Computed values

1. near-interface Ge dangling bond with two Si and one Ge back-bonds at SiO$_2$ on strain-relaxed Si$_{0.25}$Ge$_{0.75}$(001), 0.9 Å into the Si0.25Ge0.75 from interface 1, total charge 0, reaction: Ge-H + H2O → Ge-OH + H2: HISS (remark: one path at one site in one model; the reactants have a lower arrangement; not checked against measurements) activation barrier in the forward direction 2.12 eV
2. monoclinic HfO$_2$, nearest-neighbor N$_{\mathrm{O}}$–Sn$_{\mathrm{Hf}}$ pair, lowest-energy structure taken separately for each charge: hybrid DFT (HSE06) (remark: its two charges lie on unlike sites or axes; a charge isn't stable at this strain; not checked against measurements) ε(+1/-1) − E$_{VBM}$ at +2% biaxial (001) strain 1.707 eV
3. gaseous SnBr4, name: tin tetrabromide: binary-encounter-Bethe (BEB) theory on G0W0 levels//ωB97X-D3(BJ) (remark: not checked against measurements) total ionisation cross section σ$_{ion}$ for 100 eV electrons 18.5 Å², total ionisation cross section σ$_{ion}$ for 200 eV electrons 13.7 Å², total ionisation cross section σ$_{ion}$ for 500 eV electrons 7.58 Å², total ionisation cross section σ$_{ion}$ for 1000 eV electrons 4.48 Å²
4. wurtzite GaN (space group P63mc), Cd on Ga's site next to Ge on Ga's site, in its lowest form at each charge: HSEsol (remark: not checked against measurements) (1+/0) charge transition level above the VBM 0.12 eV, ∂(ε(+1/0) − E$_{VBM}$)/∂P -2 meV/GPa, rate of change with pressure of E$_C$ − E$_T$ for the (+1/0) level 39 meV/GPa
5. As1 Ga1, nearest-neighbor Mg$_{\mathrm{Ga}}$–H$_{\mathrm{i}}$ pair, total spin moment of 1 μB in the -1 charge state and 0 μB in the -2 charge state, with a metastable structure in the -1 charge state: hybrid DFT (HSE06) (remark: one charge is never the lowest (negative U); the pair isn't bound at some charges; depends on the cell's size; from an extrapolated curve; such barriers missed their lab check, and real ones can be far lower) nonradiative electron capture barrier in the Marcus approximation, charge state -1 before capture 1.85 eV, classical hole trapping barrier from configuration-coordinate potential energy curves, defect charge -2 before capture 0.22 eV, non-radiative hole-capture barrier by Marcus theory, starting from charge state -2 0.08 eV
6. polar orthorhombic (Pca21) Hf$_{0.5}$Zr$_{0.5}$O$_2$ with N on 3.12% of the anion sites and compensating vacancies on 1.56% of the O sites, (111) film, +2% biaxial strain, Hf$_{16}$Zr$_{16}$O$_{61}$N$_2$ SQS cell, homogeneous polarization switching with polar and spacer layers interchanged: DFT (PBEsol) (remark: the same calculation in r2SCAN+rVV10 missed its lab check; real films switch at far lower fields) intrinsic switching field from the maximum slope of the energy path, forward 8.6 MV/cm, intrinsic coercive field from the maximum slope of the switching path, backward 5.0 MV/cm
7. Re at the Cu/β-Si$_3$N$_4$ coincidence phase boundary, (111) plane of Cu against (0001) plane of β-Si$_3$N$_4$, 0.50 nm² of interface per solute atom, surface cell ratio 9:1, relative rotation 0°, residual Si$_3$N$_4$ strain -0.3% / -0.3%: DFT (r2SCAN) (remark: not checked against measurements; an idealized interface, with no sites tried inside the Si3N4; the fracture surfaces are metastable; the conductor would break within itself first; holds only for this coverage, as the guest rebuilds the face; includes a transfer of charge that parted faces wouldn't have) free-surface segregation energy of a solute from a substitutional site in bulk Cu to the Si$_3$N$_4$ fracture surface (negative if bound) -0.81 eV
8. amorphous SiO$_2$ with a surface OH density of 4.1 nm⁻², reaction O-H* + Si2Cl6 → O-SiCl3* + SiHCl3 (first ligand exchange; SiCl3 = trichlorosilyl), simulation box cross-sectional area: 1.45 nm2: HSE06-D3(BJ)//r2SCAN+rVV10 with a CCSD(T) cluster correction (remark: r2SCAN+rVV10 missed its lab check on barriers; a lower path may exist; one patch of a glass that a learned potential made) activation energy from the adsorbed state 1.81 eV, energy of the transition state with respect to the infinitely separated reactants 0.93 eV, reverse activation barrier E$_a$,r with respect to the adsorbed products 3.31 eV, overall activation energy (maximum energy increase from any state to any later state, including desorption) 1.81 eV